When P on the N site (P_N) (site 2 of 5) in Ga3In3N5As [P3m1] (1 out of 20) is calculated with r2SCAN, the lattice constant a is 3.505 Å, the lattice constant c is 17.52 Å, the mean distance from the doped site to its 4 nearest neighbours is 2.407 Å and the change in volume per atom is 2.339 %.

When Se substituting for P in BaPdCu5P2 [P4/mmm] (1 in 8) is calculated with r2SCAN, the lattice constant a is 4.106 Å, the lattice constant c is 8.860 Å, the mean distance from the doped site to its 5 nearest neighbours is 2.574 Å and the change in volume per atom is 0.210 %.

We ran r2SCAN on YBa2O3F [P4/nmm] and found that its lattice constant a is 4.367 Å and its lattice constant c is 13.66 Å.

We ran HSE06 on Al3GaIn5As9 [P1] (middle one of the dopant pairs) and found that its lattice constant a is 9.354 Å, its lattice constant b is 11.06 Å, its lattice constant c is 11.07 Å and its shortest distance between the two Ga atoms is 5.860 Å.

When Al substituting for Ga (8-fold site) in Ti4VGa3 [I4/mmm] (1 in 12) is calculated with r2SCAN, the lattice constant a is 4.385 Å, the lattice constant c is 12.79 Å, the mean distance from the doped site to its 8 nearest neighbours is 2.714 Å and the change in volume per atom is 0.245 %.

We ran r2SCAN on NiHf4Ge [I422] and found that its lattice constant a is 6.470 Å, its lattice constant c is 5.328 Å, its density is 12.59 g/cm³, its mean distance to the nearest neighbour is 2.737 Å and its shortest distance between two atoms is 2.664 Å.

We ran r2SCAN on Hf on the Ti site (Hf_Ti) (next to 2 C and 4 N) in Nb2Ti3CN4 [C2/m] (16.7% Hf doping) and found that its lattice constant a is 10.31 Å, its lattice constant b is 3.071 Å, its lattice constant c is 7.570 Å, its mean distance from the doped site to its 6 nearest neighbours is 2.199 Å and its change in volume per atom is 2.272 %.

When a 2D sheet of TiHf2Te6 is calculated with r2SCAN, the lattice constant a is 3.939 Å, the lattice constant b is 20.47 Å and the height between the outermost atoms is 3.528 Å.